DFT results

DD-PBE0 on HSE06 geometries run on baddeleyite (ZrO2), complex of F substituting for O and a F interstitial defect, charge -1, spin 1/2, on the O site with 3 Zr at a mean 2.09 Å, about C1 symmetry, nucleus: Zr with 7 O at 2.05 to 2.21 Å, 4.08 Å from the atom with the most spin (remark: hardly checked against measurements for such a metal; much of the isotropic part may be the PAW potential's error; the isotropic part is numerically unsure by about 3 MHz; the orbital term is left out, and may be large; the isotropic part lacks core polarization) finished: isotropic component of the ⁹¹Zr hyperfine tensor = -5.85 MHz